DFT results

crystal, case, theory, remark, result
scission of surface-bound CH2OH into surface-bound CH2 and OH on the Si/Ti termination of Ti5Si3(0001), -, optB88-vdW//rev-vdW-DF2, the same calculation in rev-vdW-DF2 missed its lab check; the program warned about an electronic state, E_a from the adsorbed reactant 0.11 eV
cyclo[CH2CH2CH2CH2CH2CH2]* → cyclo[CH2CH2CH2CH2CH2CH]* + H* on Mo(110), -, optB88-vdW//rev-vdW-DF2, the same calculation in rev-vdW-DF2 missed its lab check, E_a from the adsorbed reactant 0.78 eV; TS energy vs. gas-phase reactant 0.06 eV
splitting of chemisorbed Ru(CH2CHCCH2) into a ruthenium adatom and adsorbed CH2CHCCH2 on Ru(10-15), -, rev-vdW-DF2, this method missed its lab check, E_a from the adsorbed reactant 0.90 eV
CH3CH2CH2CH2* dissociation to CH3CH2CH2CH* + H* on the NiAl(110) surface exposing both Al and Ni, -, RPBE//rev-vdW-DF2, -, E_a from the adsorbed reactant 0.85 eV
the reaction AlH(EtCp)* → Al(EtCp)* + H* on Al-terminated RuAl(100), -, RPBE//rev-vdW-DF2, the top lies below the separated reactants or products, E_a from the adsorbed reactant 0.25 eV
"loss of one F atom from adsorbed CH3F to the Cu(111) surface, leaving CH3* and F*", -, optB88-vdW//rev-vdW-DF2, the same calculation in rev-vdW-DF2 missed its lab check, E_a from the adsorbed reactant 1.29 eV; TS energy vs. gas-phase reactant 1.06 eV
"loss of one H atom from adsorbed CH2CH to the Ir(211) surface, leaving C2H2* and H*", -, RPBE//rev-vdW-DF2, -, E_a from the adsorbed reactant 0.84 eV
reaction CH2C* → CH2* + C* on Ni/Si-terminated NiSi(010) (axes b < a < c), -, RPBE//rev-vdW-DF2, -, E_a from the adsorbed reactant 1.91 eV
dissociation of adsorbed SiF3N(CH3)2 into adsorbed N(CH3)2 and SiF3 on the Si-terminated C54 TiSi2(111) surface, -, r2SCAN+rVV10//rev-vdW-DF2, "the same calculation in rev-vdW-DF2 missed its lab check; the barrier may be too low, as DFT didn't follow the whole path; DFT didn't follow the whole path", E_a from the adsorbed reactant 0.70 eV; TS energy vs. gas-phase reactant 0.16 eV
AlBrCl* → AlBr* + Cl* on the Al-terminated Al3Ti(110) surface, -, r2SCAN+rVV10//rev-vdW-DF2, the same calculation in rev-vdW-DF2 missed its lab check, E_a from the adsorbed reactant 0.42 eV
the reaction CH3CH* → CH2CH* + H* on Si-terminated TaSi2(10-12), -, RPBE//rev-vdW-DF2, -, E_a from the adsorbed reactant 0.79 eV
transfer of one hydrogen atom from adsorbed Mo(NH3)F2 to the Mo/N-terminated β-Mo2N(001) surface to leave adsorbed Mo(NH2)F2, -, rev-vdW-DF2, this method missed its lab check, E_a from the adsorbed reactant 0.95 eV
the reaction SiCl3CH3* → CH3* + SiCl3* on Si-terminated MnP-type RhSi(011) (axes b < a < c), -, RPBE//rev-vdW-DF2, "a structure isn't fully relaxed; the reactant is unbound in this method, so this means little", E_a from the adsorbed reactant 1.68 eV
the reaction CH3N(CH2)NH2* → CH3N(CH)NH2* + H* on Rh(111), -, optB88-vdW//rev-vdW-DF2, the same calculation in rev-vdW-DF2 missed its lab check, E_a from the adsorbed reactant 0.72 eV
the reaction acac* → CH3C(CH)O* + CH3CO* on Al/Rh-terminated RhAl(110), acac: acetylacetonate, RPBE//rev-vdW-DF2, -, E_a from the adsorbed reactant 0.47 eV
the reaction Ti(NH)Br3* → TiBr3* + NH* on N/Ti-terminated TiN(100), -, optB88-vdW//rev-vdW-DF2, the same calculation in rev-vdW-DF2 missed its lab check, E_a from the adsorbed reactant 2.56 eV
reaction BC* → B* + C* on Si-terminated tetragonal MoSi2(112), -, rev-vdW-DF2, this method missed its lab check; the saddle has no imaginary mode on a rigid slab; the surface itself rearranges, E_a from the adsorbed reactant 1.83 eV
reaction Co(Me-amd)2* → Co(CH3NC(CH3)NCH2)(Me-amd)* + H* on Co/Si-terminated CoSi(100) precovered with 6.4 Cl per nm², "1.56 nm² cell, Me-amd: N,N'-dimethylacetamidinate", rev-vdW-DF2, this method missed its lab check on clean surfaces' barriers, E_a from the adsorbed reactant 1.20 eV; TS energy vs. gas-phase reactant -1.36 eV
splitting of chemisorbed W(CH3NCH2) into a tungsten adatom and adsorbed CH3NCH2 on W(110), -, r2SCAN+rVV10//rev-vdW-DF2, the same calculation in rev-vdW-DF2 missed its lab check, E_a from the adsorbed reactant 0.64 eV
CH2CHC* → CHCHC* + H* on the Al-terminated Al3Ta(110) surface, -, RPBE//rev-vdW-DF2, -, E_a from the adsorbed reactant 1.20 eV
"reaction SiHI2(a) → SiI2(a) + H(a) on δ-Ni2Si(100), Ni termination, b < a < c axis convention", -, optB88-vdW//rev-vdW-DF2, the same calculation in rev-vdW-DF2 missed its lab check, E_a from the adsorbed reactant 0.37 eV
the reaction Me-amd* → CH3NC(CH3)NCH2* + H* on Ni(111), "Me-amd: N,N'-dimethylacetamidinate", r2SCAN+rVV10//rev-vdW-DF2, the same calculation in rev-vdW-DF2 missed its lab check, E_a from the adsorbed reactant 0.64 eV
AlBrCl3* dissociation to AlBrCl2* + Cl* on the Al3Sc(111) surface exposing both Al and Sc, -, optB88-vdW//rev-vdW-DF2, the same calculation in rev-vdW-DF2 missed its lab check, E_a from the adsorbed reactant 0.33 eV
CH2NH2* dissociation to CHNH2* + H* on the CoAl(110) surface exposing both Al and Co, -, RPBE//rev-vdW-DF2, -, E_a from the adsorbed reactant 0.24 eV